An F atom (bonded to Xe; accepting an H bond from O) of intact adsorbed XeF2 on a-HfO2 with OH coverage of 6.7 nm⁻² (θ = 0.84 nm⁻²) was studied in HSE06 ΔSCF on r2SCAN+rVV10 geometries (remark: its lab check passed, but had no case like this; one small patch, and a learned potential made the glass; at best metastable, as a reacted form is lower; less sure, as electrons probably drifted into a level that the hole pulls down), where its binding energy E_b of the fluorine 1s level with respect to the vacuum level of the surface without adsorbates (calibrated to one measured line) equals 690.14 eV.
An F atom (in F4P; bonded to P; F-P 1.60 Å; one of 2 alike) of reacted PF5 (split into F4HOP (with OH from the slab, with no bond to the surface) and F (on Si)) on α-cristobalite SiO2(101) with 4.9 single silanols per nm² (coverage 0.61 per nm²) was studied in PBEsol ΔSCF on r2SCAN+rVV10 geometries (remark: its lab check passed, but had no case like this; other products may be lower), where its binding energy E_b of the fluorine 1s level with respect to the vacuum level of the surface without adsorbates (calibrated to one measured line) equals 692.56 eV.